Computed values

Calculations on H_i in Si2N2O [Cmc21, No. 36] (charge 0, spin 1/2, about Cs symmetry, nucleus: Si with 1 O at 1.62 Å and 3 N at 1.72 to 1.73 Å, 3.32 Å from the atom with the most spin, mean of 2 alike) with HSE06 hybrid DFT (remark: this charge is never the stable one; the isotropic part lacks core polarization) yield an isotropic HFCC of ²⁹Si of 0.82 MHz and an anisotropic ²⁹Si hyperfine constant b (A∥ = a + 2b) of -0.38 MHz. Calculations on the C_i–O_i complex in 4H-SiC (4H polytype, charge +1, spin 1/2, about Cs symmetry, nucleus: Si with 3 C at 1.72 to 1.79 Å and 1 O at 1.74 Å, 1.72 Å from the atom with the most spin) with HSE06 hybrid DFT (remark: the isotropic part lacks core polarization) yield an isotropic HFCC of ²⁹Si of 35.1 MHz and an anisotropic ²⁹Si hyperfine constant b (A∥ = a + 2b) of 1.10 MHz. With PBEsol on HSE06 geometries, we obtain for the Ga_Si–C_i complex in c-Si (charge 0, spin 1/2, about C2v symmetry, nucleus: Si with 4 Si at 2.36 to 2.37 Å, 4.95 Å from the atom with the most spin, mean of 4 alike) (remark: the isotropic part lacks core polarization) an isotropic HFCC of ²⁹Si of -7.44 MHz and an anisotropic ²⁹Si hyperfine constant b (A∥ = a + 2b) of -0.37 MHz. With r²SCAN on HSE06 geometries, we obtain for the Zr_Si–V_O complex in α-quartz SiO2 (charge -1, spin 1/2, about C1 symmetry, nucleus: Si with 3 O at 1.68 Å, 2.66 Å from the atom with the most spin) (remark: the isotropic part lacks core polarization) an isotropic HFCC of ²⁹Si of 76.9 MHz and an anisotropic ²⁹Si hyperfine constant b (A∥ = a + 2b) of -7.51 MHz. Calculations on the Ge_Si–V_N complex in β-Si3N4 [P63/m, No. 176] (charge 0, spin 1/2, on the N site with 3 Si at a mean 1.73 Å, about Cs symmetry, nucleus: Si with 3 N at 1.71 to 1.73 Å, 3.25 Å from the atom with the most spin) with r²SCAN on HSE06 geometries (remark: the isotropic part lacks core polarization) yield an isotropic HFCC of ²⁹Si of -402 MHz and an anisotropic ²⁹Si hyperfine constant b (A∥ = a + 2b) of -28.2 MHz. Calculations on V_Si in zinc-blende Si0.5Ge0.5 (an ordered alloy, charge -2, spin 1, about C3v symmetry, nucleus: Si with 4 Ge at 2.40 to 2.41 Å, 6.22 Å from the atom with the most spin, mean of 6 alike) with DD-PBE0 on HSE06 geometries (remark: the ground state is unsure; the isotropic part lacks core polarization) yield an isotropic HFCC of ²⁹Si of -4.86 MHz and an anisotropic ²⁹Si hyperfine constant b (A∥ = a + 2b) of -1.08 MHz.